First-principles data

trigonal Te [P3<sub>1</sub>21, no. 152], Te 3d core-level photoemission, reference: NiTe2, in space group 164
functional: DFT (r2SCAN)
VBM-referenced binding energy (BE): 572.94 eV
core-level binding energy shift: 0.32 eV
initial-state contribution to the core-level shift: 0.03 eV
relaxation contribution to the binding energy shift: 0.29 eV

ZnInGaO4 [R3m], In 3d core level, reference: indium, in space group 139
functional: DFT (r2SCAN)
VBM-referenced binding energy (BE): 442.86 eV
core-level binding energy shift: -1.04 eV
initial-state contribution to the core-level shift: -2.79 eV
relaxation contribution to the binding energy shift: 1.75 eV

ordered Hf<sub>0.5</sub>Zr<sub>0.5</sub>O<sub>2</sub> [P2<sub>1</sub>, no. 4], Hf 4f core-level photoemission, reference: hafnium, in space group 194
functional: DFT (r2SCAN)
VBM-referenced binding energy (BE): 14.32 eV
core-level binding energy shift: 0.12 eV
initial-state contribution to the core-level shift: -1.77 eV
relaxation contribution to the binding energy shift: 1.89 eV

Ag<sub>3</sub>NSeO<sub>3</sub> [R3c, no. 161], Se 3d core-level photoemission, reference: 2H-NbSe2, in space group 194
functional: DFT (r2SCAN)
VBM-referenced binding energy (BE): 58.02 eV
core-level binding energy shift: 4.92 eV
initial-state contribution to the core-level shift: 3.96 eV
relaxation contribution to the binding energy shift: 0.96 eV

ordered In<sub>0.25</sub>Ga<sub>0.75</sub>Sb [P-43m, no. 215], Ga 2p3/2 core-level photoemission
functional: hybrid DFT (HSE06)
VBM-referenced binding energy (BE): 1113.95 eV

2H-SnS<sub>2</sub>, Sn 3d5/2 core-level photoemission
functional: hybrid DFT (HSE06)
VBM-referenced binding energy (BE): 482.19 eV

half-Heusler HfRhBi, Bi 4f7/2 core-level photoemission
functional: hybrid DFT (HSE06)
VBM-referenced binding energy (BE): 155.58 eV

rhombohedral perovskite LaGaO<sub>3</sub>, La 3d5/2 core-level photoemission
functional: hybrid DFT (HSE06)
VBM-referenced binding energy (BE): 827.34 eV